We ran r²SCAN on BiGaO3 (P4mm) and found that its r2SCAN gap without SOC is 2.30 eV. When ScPSe₂S₂ (P-1) is calculated with r²SCAN, the r2SCAN gap without SOC is 1.64 eV. We ran r²SCAN on Sr(H2PO4)2 (P1) and found that its r2SCAN gap without SOC is 6.43 eV. We ran r²SCAN on HfFeIrAl (F-43m) and found that its r2SCAN gap without SOC is 0.51 eV. We ran r²SCAN on C18H16S2 (P-1) and found that its r2SCAN gap without SOC is 1.82 eV. We ran r²SCAN on PtH₂Cl₆ (C2/c) and found that its r2SCAN gap without SOC is 1.84 eV. When Y₃ONSe₂ (C2/m) is calculated with r²SCAN, the r2SCAN gap without SOC is 2.50 eV. When IBr (Cmcm) is calculated with r²SCAN, the r2SCAN gap without SOC is 1.64 eV. When CsCu₂BrCl₂ (P2₁/m) is calculated with r²SCAN, the r2SCAN gap without SOC is 2.20 eV. We ran r²SCAN on C₆H₇ClO₄S (P2₁2₁2₁) and found that its r2SCAN gap without SOC is 4.48 eV. We ran r²SCAN on Ca3MgS4 (P4/mmm) and found that its r2SCAN gap without SOC is 2.80 eV. We ran r²SCAN on K₂LiCuH₄ (Fddd) and found that its r2SCAN gap without SOC is 2.42 eV. When ZnSe3O9 (Cc) is calculated with r²SCAN, the r2SCAN gap without SOC is 3.64 eV. When C₁₄H₈O₂N₂Br₂ (P-1) is calculated with r²SCAN, the r2SCAN gap without SOC is 0.91 eV. We ran r²SCAN on yttrium sesquioxide (Y₂O₃) (P2₁/m) and found that its r2SCAN gap without SOC is 4.19 eV. In the lab, Y2O3 (Ia-3) shows a band gap of 5.6 eV (approximate). We ran r²SCAN on Cs₂Li₃AlO₄ (Ibam) and found that its r2SCAN gap without SOC is 4.76 eV.